We ran WC on Sn<sub>2</sub>Co<sub>4</sub>VTi (P4/mmm) (remark: doubtful: it includes the strain energy of another functional's geometry) and found that its energy of mixing from VCo2Sn and TiCo2Sn in the Fm-3m structure is 0.175 meV/atom.